## clean AlN(000-1)-2×2 with Al adatoms, reaction Zn(C2H5)2(g) → ZnC2H5* + C2H5* (dissociative adsorption; ZnC2H5 goes to the N rest atom and C2H5 to the Al adatom) at an adatom and the nearest rest atom (bare Al and bare N), 1.00 nm² cell
RPBE//r²SCAN+rVV10 results
remark: not checked against measurements
ΔE_ads before reaction (negative if bound): -1.06 eV
reaction energy from separated reactants to product: -2.34 eV

## missing O atom near the interface of a HfO2 film on GaN(0001), 3.0 Å into the amorphous HfO2 from interface 1, the Ga face, (0001), of GaN against HfO2, at a site bonded to 3 Hf
hybrid DFT (HSE06) results
remark: one site in one model; one charge is only metastable; the glass itself may hold the carrier; includes a wider rearrangement of the stack; the defect moves or rebonds away from this site; a lower structure may be missing; this method missed its lab check
+2/+1 trap level above the GaN valence band edge: 3.93 eV
Ec − E(+2/+1), GaN: -0.72 eV
+2/+1 trap level above the valence band edge of amorphous HfO2: 4.83 eV
EC − Et (+2/+1, a-HfO2): 0.72 eV

## bare Cr2O3(01-12), reaction Cr* + NbCl5(g) → [1 Nb in Cr's place, with 2 Cl adsorbed]* + CrCl3(g) at a top Cr atom (originally bonded to 5 O), 1.32 nm² cell
rev-vdW-DF2//r²SCAN+rVV10 results
remark: not checked against measurements
conversion energy ΔE_conv: -1.10 eV

## the reaction cyclo[CH(CH3)CH2N(CH3)2SiHO]* → cyclo[CH(CH3)CH2N(CH3)2SiO]* + H* on Ni(111)
optB88-vdW//rev-vdW-DF2 results
remark: not checked against measurements
reaction energy relative to isolated adsorbed species, without coadsorbate interactions: -0.34 eV

## wurtzite gallium nitride (P6_3mc), pair made of O replacing N and a H interstitial (O(N)–H(i)), net spin 1 μB at charge +1 and 0 μB at charge 0, in a metastable form at charge +1
hybrid DFT (HSE06) results
remark: one charge is never the lowest (negative U); the pair isn't bound at some charges; such barriers missed their lab check, and real ones can be far lower
height of the crossing point above the initial-state minimum in the configuration coordinate diagram, electron capture at q = +1: 0.15 eV
Marcus barrier for electron capture in charge state +1: 0.23 eV
hole capture barrier from Marcus theory (initial charge state 0): 0.00 eV

## bare Rh(111) following sulfur adsorption, 5.4 × 10¹⁴ cm⁻² S added, 0.75 nm² cell
r²SCAN+rVV10 results
remark: r2SCAN+rVV10's magnetism here may be an artefact; this method missed its lab check on level shifts
surface work function: 5.32 eV
change in work function from the unmodified surface: 0.08 eV

## ZrSiO4 (I41/amd), P on Si's site next to a vacancy of Si, charge 0, spin 1/2, about Cs symmetry, nucleus: Si with 4 O at 1.62 to 1.64 Å, 3.38 Å from the atom with the most spin
hybrid DFT (HSE06) results
remark: the isotropic part lacks core polarization
Fermi-contact hyperfine coupling a for silicon-29: 0.24 MHz
²⁹Si dipolar hyperfine coupling T (A∥ = a_iso + 2T): -0.38 MHz

## elementary step SiH2I2* → SiHI2* + H* on the Si termination of tetragonal MoSi2(112) at 5.6 nm⁻² I precoverage, 1.24 nm² cell
harmonic transition-state theory on r²SCAN+rVV10//rev-vdW-DF2 results
remark: the same calculation in rev-vdW-DF2 missed its lab check on clean surfaces' barriers; the surface itself rearranges; the barrier may be far too high, as the path may not begin at the reactant's lowest pose; the layer rearranges into a higher form than its reference, and a lower one may exist; the search may have missed a lower arrangement of the layer
log10(kf/s⁻¹) at 200 °C: -1.6
log10(kf/s⁻¹) at 300 °C: 1.0
log10(kf/s⁻¹) at 400 °C: 2.8

## the first intermediate in the aqueous cleavage of the Si-N bond of SiCl(OH)2-NHSiH3 (a cluster model of nitride with leftover Cl) by F⁻, 3 further explicit waters, etchant at 1 mol/L, associative path; at this point: adduct
B3LYP-D4/C-PCM results
Si-N bond distance (bond to the leaving group): 1.714 Å
d(Si–F) of the new bond: 1.704 Å
∠(new bond, bond to LG): 93 °

## zircon-type hafnium silicate, Zn replacing Hf (Zn(Hf)), net spin 0 μB at charge 0 and 1 μB at charge -1, in a metastable form at charge -1
HISS results
remark: a lower electronic state was found; one charge is never the lowest (negative U); such values missed their lab check
structural relaxation energy of the q = 0 state from the atomic positions of the q = -1 state: 3.30 eV
structural relaxation energy of the q = -1 state from the atomic positions of the q = 0 state: 5.35 eV

## perovskite modification of BaTiO3, (001) film clamped to the lattice of LaNiO3, space group P4mm, pseudocubic axes a ≤ b
DFT (LDA) results
remark: not checked against measurements
average polar displacement of Ti along a: 0.000 Å
average polar shift of Ti in the b direction: 0.000 Å
average polar displacement of Ti along c: 0.318 Å

## protonolysis reaction W(NH2)2Br3(g) + NH3(g) → W(NH2)3Br2(g) + HBr(g)
r²SCAN-D4//ωB97X-D3(BJ) results
remark: the same calculation in ωB97M-V missed its lab check on activation energies; the saddle lies below the separated products; strong spin-orbit coupling is left out
activation enthalpy at 298 K relative to the separated reactants on the doublet surface: -3.4 kJ mol⁻¹

## alpha-cristobalite SiO2 (101) surface carrying 4.9 × 10¹⁴ single silanols/cm², band of the rock of CH3 bonded to Si (mixed with the antisymmetric Si-C stretch of CH3 bonded to Si; the 3rd highest in wavenumber of 3 such; 2 modes per cell) at the reacting site before the step O-SiMe3* + AlMe3 → O-AlMe2* + SiMe4 (earlier: SiMe3(NMe2) binds at O-H and loses NMe2 as HNMe2), 1.6 nm² cell
DFT (PBEsol) results
remark: not checked against measurements; less sure, as it couples to atoms that were held
IR intensity per cell with the field normal to the surface: 0.1 km/mol

## hexagonal lanthanum oxide (P-3m1), pair made of Sr replacing La and Y replacing La (Sr(La)–Y(La)), charge -1
DFT (r2SCAN) results
remark: such values missed their lab check, which had only other elements
initial-state La 3d core-level binding energy shift relative to the pristine crystal for an atom 3.2 Å from the defect center: -0.13 eV
initial-state La 3d core-level binding energy shift relative to the pristine crystal for an atom 4.2 Å from the defect center: -0.24 eV
initial-state La 3d core-level binding energy shift relative to the pristine crystal for an atom 4.3 Å from the defect center: -0.20 eV

## gas-phase dissociative ionization e⁻ + PdF(hfac) → Pd(hfac)⁺ + F + 2 e⁻, hfac: hexafluoroacetylacetonato
B2GP-PLYP-D3(BJ)//ωB97X-D3(BJ) results
remark: not checked against measurements
thermochemical onset at 0 K: 11.90 eV

## iridium monosilicide (Pnma), migration of the Br interstitial, at rest Br takes a site of Si and pushes that atom out, in the fastest direction, along [010], under 1 bar each of HBr and H2, as if the solution stayed dilute and no compound formed
PBEsol + harmonic transition-state theory on rescaled r²SCAN geometries and vibrations results
remark: not checked against measurements; the lowest interstitial has a host atom off its site, which may take a high barrier to reach; the small cell strains the interstitial, raising its energy; the small cell strains the saddle, raising its energy
log₁₀[Φ/(atoms m⁻¹ s⁻¹)] at 100 °C: -83.8
log₁₀[Φ/(atoms m⁻¹ s⁻¹)] at 400 °C: -38.9
log₁₀[Φ/(atoms m⁻¹ s⁻¹)] at 800 °C: -18.0